Calculations on an isolated Al adatom on an (110)-oriented fcc Al surface (bulk-truncated surface) with PBEsol + transition-state theory with r2SCAN vibrations (remark: the same calculation in r2SCAN missed its lab check; this ideal face wouldn't be stable in equilibrium) yield a log10 of the [-110]-direction defect diffusion coefficient in cm²/s at 300 °C of -6.0.

With r2SCAN, we obtain for an O vacancy with added 2 F near the interface of orthorhombic Hf0.5Zr0.5O2(100) on amorphous SiO2 (d = 0.7 Å from interface 1, in the o-Hf0.5Zr0.5O2 region) (remark: one site in one model; not checked against measurements) a passivation reaction energy (negative if exothermic) exchanging atoms with F2 molecules (Fermi level at mid-gap of orthorhombic Hf0.5Zr0.5O2) of -7.07 eV and a passivation reaction energy (negative if exothermic) from 2 HF, releasing H2 (Fermi level at mid-gap of orthorhombic Hf0.5Zr0.5O2) of -1.44 eV.

Calculations on a single Cu adatom on a 1.5% biaxially stretched Cu(110) surface with r2SCAN+rVV10 (remark: this method missed its lab check on metal adatoms) yield a ΔE_ads from the free atom (negative = exothermic) of -3.760 eV.

With ωB97X-D3(BJ), we obtain for gaseous AsMe2(SMe) (name: (methanethiolato)dimethylarsine) a Hirshfeld charge on As of 0.17 e, a Hirshfeld group charge of each methyl ligand of -0.04 e and a Hirshfeld charge on the methanethiolato ligand of -0.10 e.